DFT results

hexagonal Ag₅KS₃ (#190), manganese-on-silver substitution (Mn(Ag)), Wyck. 6h, x/a = 0.31, y/b = 0.0, z/c = 0.25, allowed chemical potentials that minimize the defect's E_f; r²SCAN with HSE06 band edges (remark: further charges may be stable); ΔEf(q = +1) with the Fermi energy at the VBM 0.04 eV
monoclinic Ir₂Y₅O₁₂ (#12); DFT-HSE06; calculated smallest direct gap 0.98 eV
orthorhombic IrHfGe (#62); DFT-r2SCAN; ηQ(Hf) 0.35; Vzz at the Ir nucleus -8.80 ×10²¹ V/m²; ηQ(Ir) 0.67
MnCrF5 (C2/c); r²SCAN with spin–orbit coupling; Cr orbital magnetic moment (spin quantization axis along [−0.08 0 1]) -0.024 Bohr magnetons
cubic SnPt₄La (#216); DFT-r2SCAN; Vzz at the Pt nucleus -27.2 ×10²¹ V/m²; ηQ(Pt) 0.00
tin disulfide/bismuth tellurobromide heterobilayer; r²SCAN+rVV10 with HSE06 band edges (remark: this method failed a lab check: barrier for holes); hole barrier from the bottom layer into the top layer 0.461 eV
orthorhombic NiCoNb (#63); DFT-r2SCAN; paramagnetic Curie–Weiss temperature -330 K
cubic AlRuFeV (#216); HSE06 with spin–orbit coupling; Seebeck coefficient S of the undoped material at 300 K -453 uV/K; Seebeck coefficient S of the undoped material at 600 K -229 uV/K; Seebeck coefficient S of the undoped material at 900 K -140 uV/K
La2Pd2O5 (P42/m), Mn on Pd's site, in the growth that favours it most; r²SCAN with HSE06 band edges; formation energy with the Fermi level at midgap 1.01 eV
Pt2MnIn (Pmmn); DFT-r2SCAN; Vzz at the Pt nucleus -8.54 ×10²¹ V/m²; ηQ(Pt) 0.39
Rb2CoCrS4 (Fddd); DFT-HSE06; calculated bandgap 0.9 eV
monoclinic FeLa₂Si₂ (#12); DFT-r2SCAN; AFM–PM transition temperature TN 237 K; TMF 403 K; paramagnetic Curie–Weiss temperature -656 K; minimum spin-wave velocity 38 km/s